DFT results

Task: estimate the r2SCAN meta-GGA result for KMnS2 in I-42d.
Answer: crystallographic density D_x 2.75 g cm⁻³, decomposition energy (negative if stable) 76 meV/atom and E_coh per atom 3.60 eV per atom

Q: What does DFT (PBE) give for Ti2Nb3 intermetallic in C2/m, No. 12?
A: The crystallographic density D_x is 7.04 g cm⁻³, the decomposition energy (negative if stable) is 57 meV/atom, the E_coh per atom is 6.25 eV per atom and the N(E_F) is 1.48 per eV per atom.

Q: What does r2SCAN meta-GGA give for AgNiF4 (silver nickel fluoride) in P2_1/c, No. 14?
A: The crystallographic density D_x is 5.64 g cm⁻³, the decomposition energy (negative if stable) is 0 meV/atom, the E_coh per atom is 3.63 eV per atom and the N(E_F) is 0.19 per eV per atom.

Task: estimate the r2SCAN+rVV10 result for Cs6GaSb3 (cesium gallium antimonide) in P2_1/m, No. 11.
Answer: crystallographic density D_x 4.73 g cm⁻³, decomposition energy (negative if stable) -59 meV/atom and E_coh per atom 2.24 eV per atom

Q: What does r2SCAN meta-GGA give for Cs2CuAlF6 (cesium copper aluminum fluoride) in P4/mmm, No. 123?
A: The crystallographic density D_x is 4.74 g cm⁻³, the decomposition energy (negative if stable) is 74 meV/atom and the E_coh per atom is 4.43 eV per atom.

Q: What does r2SCAN meta-GGA give for Sr2Fe4O7N in Cc?
A: The crystallographic density D_x is 4.46 g cm⁻³, the decomposition energy (negative if stable) is 106 meV/atom and the E_coh per atom is 5.21 eV per atom.

Task: estimate the r2SCAN meta-GGA result for Pt3Hg in I4/mmm.
Answer: crystallographic density D_x 19.91 g cm⁻³, decomposition energy (negative if stable) 90 meV/atom, E_coh per atom 4.33 eV per atom and N(E_F) 1.23 per eV per atom

Task: estimate the DFT (PBE) result for Cs2SiSe3 in C2/m, No. 12.
Answer: crystallographic density D_x 3.71 g cm⁻³, decomposition energy (negative if stable) -29 meV/atom and E_coh per atom 3.33 eV per atom

Task: estimate the r2SCAN meta-GGA result for Li7Si2B3O12 in P-4, No. 81.
Answer: crystallographic density D_x 2.73 g cm⁻³, decomposition energy (negative if stable) 41 meV/atom and E_coh per atom 5.65 eV per atom

Task: estimate the r2SCAN+rVV10 result for Na2CoSiO4 in Pc, No. 7.
Answer: crystallographic density D_x 3.30 g cm⁻³, decomposition energy (negative if stable) 32 meV/atom and E_coh per atom 5.15 eV per atom

Q: What does r2SCAN meta-GGA give for Mg7Rh intermetallic in Im-3m, No. 229?
A: The crystallographic density D_x is 2.92 g cm⁻³, the E_coh per atom is 2.25 eV per atom and the N(E_F) is 0.31 per eV per atom.

Q: What does r2SCAN meta-GGA give for Tl2GeF6 in Fm-3m, No. 225?
A: The crystallographic density D_x is 6.39 g cm⁻³, the decomposition energy (negative if stable) is -52 meV/atom and the E_coh per atom is 3.94 eV per atom.

Q: What does r2SCAN meta-GGA give for rosiaite-type SrSb2O6?
A: The crystallographic density D_x is 5.42 g cm⁻³ and the E_coh per atom is 4.74 eV per atom.

Q: What does DFT-LDA give for NaPb3 intermetallic in P6_3/mmc, No. 194?
A: The crystallographic density D_x is 9.73 g cm⁻³ and the N(E_F) is 0.43 per eV per atom.

Q: What does r2SCAN meta-GGA give for MgRh3 in Imm2?
A: The crystallographic density D_x is 9.79 g cm⁻³, the decomposition energy (negative if stable) is -11 meV/atom, the E_coh per atom is 4.77 eV per atom and the N(E_F) is 0.60 per eV per atom.

Task: estimate the r2SCAN+rVV10 result for KClF2 in I4/mcm.
Answer: crystallographic density D_x 2.54 g cm⁻³, decomposition energy (negative if stable) 54 meV/atom and E_coh per atom 2.80 eV per atom

Q: What does r2SCAN meta-GGA give for CsCoF4 (cesium cobalt fluoride) in P4/mmm, No. 123?
A: The crystallographic density D_x is 4.53 g cm⁻³ and the E_coh per atom is 4.04 eV per atom.

Q: What does r2SCAN meta-GGA give for UMnB4 (uranium manganese boride) in Pbam, No. 55?
A: The crystallographic density D_x is 9.43 g cm⁻³, the decomposition energy (negative if stable) is 11 meV/atom, the E_coh per atom is 6.13 eV per atom and the N(E_F) is 0.44 per eV per atom.

Q: What does r2SCAN meta-GGA give for Li2YbSn intermetallic in Fm-3m, No. 225?
A: The crystallographic density D_x is 6.32 g cm⁻³, the decomposition energy (negative if stable) is -21 meV/atom, the E_coh per atom is 2.64 eV per atom and the N(E_F) is 0.17 per eV per atom.

Q: What does r2SCAN meta-GGA give for LiMn2O3(OH)3 in Cm, No. 8?
A: The crystallographic density D_x is 3.63 g cm⁻³ and the E_coh per atom is 4.39 eV per atom.

Task: estimate the DFT-LDA result for EuIrGaSn intermetallic in Cmc2_1, No. 36.
Answer: crystallographic density D_x 11.05 g cm⁻³ and N(E_F) 1.10 per eV per atom

Task: estimate the r2SCAN meta-GGA result for Mn3Ru3BAs2 in P-6, No. 174.
Answer: crystallographic density D_x 8.52 g cm⁻³, decomposition energy (negative if stable) 107 meV/atom, E_coh per atom 4.79 eV per atom and N(E_F) 0.34 per eV per atom

Q: What does r2SCAN meta-GGA give for LuPb2 in Cmcm?
A: The crystallographic density D_x is 11.89 g cm⁻³, the decomposition energy (negative if stable) is -4 meV/atom, the E_coh per atom is 3.67 eV per atom and the N(E_F) is 0.48 per eV per atom.

Q: What does r2SCAN meta-GGA give for CaEuOTe in P4/nmm, No. 129?
A: The crystallographic density D_x is 5.78 g cm⁻³, the decomposition energy (negative if stable) is 65 meV/atom, the E_coh per atom is 4.87 eV per atom and the N(E_F) is 0.13 per eV per atom.

Task: estimate the r2SCAN+rVV10 result for Cu2GaAlTe4 (copper gallium aluminum telluride) in I-42m, No. 121.
Answer: crystallographic density D_x 5.65 g cm⁻³, decomposition energy (negative if stable) 9 meV/atom and E_coh per atom 3.48 eV per atom

Q: What does r2SCAN meta-GGA give for LaMn2Ga2 intermetallic in I4/mmm, No. 139?
A: The crystallographic density D_x is 6.33 g cm⁻³, the E_coh per atom is 3.58 eV per atom and the N(E_F) is 0.389 per eV per atom.

Q: What does DFT (PBE) give for I in P3_121, No. 152?
A: The crystallographic density D_x is 4.39 g cm⁻³, the decomposition energy (negative if stable) is 113 meV/atom, the E_coh per atom is 1.21 eV per atom and the N(E_F) is 1.13 per eV per atom.
As measured, I (A14, Cmce) has a density of 4.933 g/cm³ (X-ray). As measured, I (Cmce) has a cohesive energy of 1.11 eV per atom (298 K).

Q: What does r2SCAN meta-GGA give for SrFe2AsP in I4mm, No. 107?
A: The crystallographic density D_x is 5.37 g cm⁻³, the decomposition energy (negative if stable) is 5 meV/atom, the E_coh per atom is 4.19 eV per atom and the N(E_F) is 0.10 per eV per atom.

Task: estimate the DFT (PBE) result for MoCl3 (molybdenum chloride) in C2/m, No. 12.
Answer: crystallographic density D_x 3.14 g cm⁻³, decomposition energy (negative if stable) 9 meV/atom and E_coh per atom 3.59 eV per atom
Experimentally, MoCl3 (phase not stated) has a density of 3.74 g/cm³.

Task: estimate the r2SCAN meta-GGA result for TaIrAs (tantalum iridium arsenide) in Pnma, No. 62.
Answer: crystallographic density D_x 15.95 g cm⁻³, decomposition energy (negative if stable) 358 meV/atom, E_coh per atom 6.29 eV per atom and N(E_F) 0.70 per eV per atom

Task: estimate the r2SCAN+rVV10 result for PaO2I in Cmcm.
Answer: crystallographic density D_x 6.87 g cm⁻³, decomposition energy (negative if stable) -54 meV/atom and E_coh per atom 6.61 eV per atom

Task: estimate the DFT (PBE) result for YCuSn intermetallic in F-43m, No. 216.
Answer: crystallographic density D_x 6.60 g cm⁻³, E_coh per atom 4.25 eV per atom and N(E_F) 0.15 per eV per atom